Relaxed structures from a DFT study of the gas-phase ligand exchange WBr5 + SiH(CH3)3 → WHBr4 + SiBr(CH3)3

They can include metastable forms and fragments. Learned potentials proposed many of the starting structures.

The products' complex (5 Br, 3 C, 10 H, 1 Si and 1 W atoms, doublet), relaxed in ωB97X-D3(BJ):
20
pbc="F F F"
W 0.764 2.856 0.731
Br 0.705 0.99 -1.312
Br 2.688 1.679 1.653
Br 1.705 4.053 -1.135
Br -1.635 3.156 0.431
Br 0.786 4.416 2.541
C 0.925 -1.526 0.888
H 0.576 -2.511 1.24
H 0.925 -0.833 1.741
H 1.962 -1.631 0.535
Si -0.189 -0.948 -0.472
H 0.132 1.364 1.163
C -0.155 -2.073 -1.95
H 0.873 -2.222 -2.313
H -0.567 -3.058 -1.675
H -0.761 -1.667 -2.774
C -1.911 -0.563 0.089
H -2.401 -1.5 0.401
H -2.503 -0.115 -0.722
H -1.919 0.132 0.94

The reactants' complex (5 Br, 3 C, 10 H, 1 Si and 1 W atoms, doublet), relaxed in ωB97X-D3(BJ):
20
pbc="F F F"
W 0.079 2.504 -0.709
Br -0.012 1.236 -2.803
Br 2.466 1.994 -0.601
Br 0.146 4.707 -1.523
Br -2.333 2.177 -0.506
Br 0.142 2.882 1.702
C 1.479 -1.473 -0.582
H 1.449 -2.572 -0.499
H 2.402 -1.114 -0.105
H 1.512 -1.207 -1.648
Si -0.024 -0.764 0.235
H 0.025 0.74 -0.017
C -1.619 -1.351 -0.5
H -1.688 -1.076 -1.563
H -1.67 -2.45 -0.421
H -2.484 -0.924 0.026
C 0.025 -0.817 2.088
H -0.005 -1.862 2.44
H -0.836 -0.282 2.517
H 0.945 -0.349 2.468
